- CdZnSeTe [R3m, no. 160], -2.4% isotropic strain within the (10-10) plane: PET-OMat-S (machine-learned potential) lowest optical phonon at the zone centre (negative if imaginary) 34.28 cm⁻¹
- NaNCO [R3m, no. 160]: LDA lowest optical phonon at the zone centre (negative if imaginary) 132.4 cm⁻¹, mean electronic relative permittivity 2.297, long-wavelength refractive index (mean over directions) 1.516, birefringence (extraordinary less ordinary index) 0.269; vs lab value: refractive index = 1.389 (F5_1 type, at 589 nm, in the basal plane)
- w-BN [P6_3mc, no. 186], under uniaxial strain of +1.5% in the [0001] direction: LDA lowest optical phonon at the zone centre (negative if imaginary) 474.7 cm⁻¹, mean electronic relative permittivity 4.601; vs lab value: unstrained BN (phase not stated): electronic permittivity = 4.5
- RbLiIBr [R3m]: SevenNet-l3i5+D3(BJ) (machine-learned potential) lowest optical phonon at the zone centre (negative if imaginary) 47.48 cm⁻¹
- Ti2ScAlO6 [P4/mmm, no. 123]: MACE-MPA-0 (machine-learned potential) lowest optical phonon at the zone centre (negative if imaginary) -394.5 cm⁻¹
- CdI2, two-dimensional crystal: r2SCAN lowest optical phonon at the zone centre (negative if imaginary) 49.84 cm⁻¹
- osbornite (TiN), +1.5% isotropic strain within the (001) plane: MEAM (force field) lowest optical phonon at the zone centre (negative if imaginary) 433.5 cm⁻¹
- SrPbZr2O6 [Pmm2, no. 25]: LDA lowest optical phonon at the zone centre (negative if imaginary) 56.96 cm⁻¹, mean electronic relative permittivity 5.273, long-wavelength refractive index (mean over directions) 2.296
- InGa3Te2Se2 [P3m1, no. 156], under uniaxial strain of +2% in the [0001] direction: PBE+D3(BJ) lowest optical phonon at the zone centre (negative if imaginary) 17.11 cm⁻¹
- ordered Cd0.5Zn0.5Se [P6_3mc, no. 186], -1.5% isotropic strain within the (0001) plane: PET-OMat-S (machine-learned potential) lowest optical phonon at the zone centre (negative if imaginary) 31.61 cm⁻¹
- YScO3 [I4/mcm, no. 140]: MACE-MPA-0 (machine-learned potential) lowest optical phonon at the zone centre (negative if imaginary) -245.3 cm⁻¹
- ZrMoO5 [Pm]: PBE lowest optical phonon at the zone centre (negative if imaginary) -272.6 cm⁻¹
- ordered AlP0.2As0.8 [R3m, no. 160]: GFN1-xTB (tight binding) lowest optical phonon at the zone centre (negative if imaginary) 39.28 cm⁻¹
- ordered In0.5Ga0.5Se, two-dimensional crystal, +2.25% in-plane biaxial strain: LDA lowest optical phonon at the zone centre (negative if imaginary) 45.73 cm⁻¹
- cubic BaZrO3 [Pm-3m, no. 221], +2.4% isotropic strain within the (110) plane: rigid-ion Morse (force field) lowest optical phonon at the zone centre (negative if imaginary) 116.8 cm⁻¹
- Na2TlAlCl6 [P4/mmm]: PET-MAD-S 1.6 (machine-learned potential) lowest optical phonon at the zone centre (negative if imaginary) -304.8 cm⁻¹